Computed values

Formula  Symmetry  System  Functional  Remark  Result
ZrPtSSe3  Pm, monoclinic  2D sheet, 2-layer slab  HSE06+D3  -  theoretical electronic band gap 1.1 eV
In7GaSe7S  Pm, monoclinic  neutral v(In) (site 5 of 7), 32-site supercell, all Δμ = 0 relative to the elemental phases  PET-MAD-S 1.6+D3(BJ) (machine-learned potential)  -  defect formation energy 2.6 eV
FeCo2Ni2 (11-20) surface  R3m, rhombohedral  slab thickness = 4.9 Å  r²SCAN  -  E_vac − E_F 4.3 eV
Mg2PN3  Cmc21  Sb substituting for Mg, 1 in 16  LDA  -  total spin moment m_s of the cell 0.998 Bohr magnetons; maximum atom-resolved spin moment 0.240 Bohr magnetons
Ta3Nb5As3P5  P1, triclinic  S(P) (next to 6 Nb), 1 of 10 replaced  HSE06  -  DOS within ~0.4 eV of E_F 0.232 states/eV per atom
Ba3CaLa2Nb2O12  Pm, monoclinic  -  PBEsol  doubtful: the cell and its end members may not have kept one structure  ΔH_mix relative to Ba2LaNbO6 (C2/m) and Ca2LaNbO6 (C2/m) 17.11 meV/atom
Hf2CN4 (11-20) surface  P-3m1, trigonal  slab thickness = 8.8 Å  HISS+SOC  -  theoretical E_g^dir 3.621 eV
Y2Ni4Ga3Si  P-4m2, tetragonal  -  v2-sregTM  -  DOS within ~0.4 eV of E_F 0.628 states/eV per atom
Ta8Ni  I4/mmm  (110) surface, 13.5 Å film  r²SCAN  -  DOS within ~0.2 eV of E_F 1.069 states/eV per atom
AgZn4 (001) surface  C2/m, monoclinic  slab thickness = 5.5 Å  PET-MAD-S 1.6 (machine-learned potential)  -  surface energy γ 1.0 J/m^2
PtNiCuAl  Pmmm  Mn substituting for Ni, 1 in 8  PBEsol  -  unit cell dimension a 3.542 Å; lattice parameter b 3.744 Å; cell length c 3.789 Å; average distance from the impurity site to the 12 nearest atoms 2.647 Å; change in average atomic volume 0.884 %
BaCaIrGa (11-20) surface  R3m, rhombohedral  slab thickness = 4.3 Å  r²SCAN  -  average nearest-neighbor distance 2.664 Å; extent of the slab's atomic coordinates along the surface normal 2.998 Å; shortest interatomic distance d_min 2.412 Å
H2VSeO5  P-1, triclinic  -  TM  -  maximum atom-resolved spin moment 0.984 Bohr magnetons
Sr2Sc4S5O3  Amm2, orthorhombic  -  mBJ  -  theoretical electronic band gap 2.0 eV
Zr3Ti3NiSb2  P31m, trigonal  -  vdW-DF2  -  DOS within ~0.4 eV of E_F 1.055 states/eV per atom
Cd4SSe2Te  Pma2, orthorhombic  Bi(Cd) (next to 1 S, 1 Se and 2 Te), 1 of 16 replaced  r²SCAN  -  substitution energy 2.2 eV
Pt2AuSn4  R-3m, rhombohedral  -  PET-OMat-S (machine-learned potential)  -  min. optical phonon freq. at Γ (imag. as negative) 41.03 cm⁻¹
normal spinel magnesium aluminate  -  Cu(Mg), 12.5% Cu substitution  PBEsol+DMFT  -  largest persistent d-electron local moment in the paramagnet 0.944 Bohr magnetons; largest unscreened (instantaneous) d-shell local moment 0.974 Bohr magnetons
Mg3HfTi2N6 (010) surface  C2/m, monoclinic  slab thickness = 9.2 Å  PBEsol  -  IP 4.4 eV
ScRhAs (10-10) surface  P-62m, hexagonal  slab thickness = 17.0 Å  HSE06  doubtful: it includes the strain energy of another functional's geometry  surface energy γ 1.7 J/m^2
Ta2Ru  P-3m1, trigonal  Ti(Ta) (next to 5 Ru and 3 Ta), 1 of 24 replaced  PBEsol  -  substitution energy -0.4 eV
stannite CZTS  -  Hg(Cu), 1 of 8 replaced  SevenNet-l3i5+D3(BJ) (machine-learned potential)  -  substitution energy 0.7 eV
Mg2SiO4  Fd-3m  Sc substituting for Mg, 1 in 8  PBEsol  -  substitution energy 0.6 eV
AgCuGeSe3  Cc  (010) surface, 6.0 Å film  r2SCAN+D3(BJ)  -  E_vac − E_F 5.4 eV